Calculated properties

At the r2SCAN-D4//ωB97X-D3(BJ) level, the gas-phase dissociative ionization e⁻ + HfCp2(OH) → HfCp2 + OH⁺ + 2 e⁻ (remark: not checked against measurements; a ground state's spin is unsure) shows a thermochemical threshold energy at 0 K of 18.42 eV. At the B2GP-PLYP-D3(BJ)//ωB97X-D3(BJ) level, the gas-phase dissociative ionization e⁻ + BH(NEtMe) → BH⁺ + NEtMe + 2 e⁻ (remark: not checked against measurements) shows a thermochemical threshold energy at 0 K of 14.22 eV. According to B2GP-PLYP-D3(BJ)//ωB97X-D3(BJ), the gas-phase dissociative ionization e⁻ + RhCp(CO)(N2) → Rh(CO)(N2)⁺ + Cp + 2 e⁻ (remark: not checked against measurements) has a thermochemical threshold energy at 0 K of 11.35 eV. According to B2GP-PLYP-D3(BJ)//ωB97X-D3(BJ), the gas-phase dissociative electron attachment e⁻ + AlCl3(NHMe2) → AlCl2(NHMe2) + Cl⁻ (remark: not checked against measurements) has a thermochemical threshold energy at 0 K of 1.86 eV.